[DFT (r2SCAN)] GaVO4 in I-4, no. 82: volume = 19.5 A^3/atom
[hybrid DFT (HSE06)] Sc3Tl2InTe6 in C2/m, no. 12 (remark: doubtful: it includes the strain energy of another functional's geometry): formation energy from the elements = -1.07 eV/atom
[PBEsol+DMFT] PtNi3 in R-3m, no. 166: largest local d moment surviving at long times in the paramagnet = 0.437 μ_B, largest instantaneous d-shell moment m_inst = 1.066 μ_B, quasiparticle mass enhancement 1/Z = 2.501
[DFT (LDA)] La6Sc2SO in Fm-3m: bulk modulus B = 60 GPa
[DFT (PBEsol)] Al2Si2O7 in C2/m, no. 12: volume = 9.8 A^3/atom
[DFT (r2SCAN)] B1 AlAs: near-Fermi-level density of states (DOS, window half-width ≈ 0.4 eV) = 0.353 states/eV per atom
[DFT (PBEsol)] KInGe in P-6m2, no. 187: volume = 32.0 A^3/atom
[revTPSS] MoRh2Zn in I4/mmm, no. 139: volume = 13.8 A^3/atom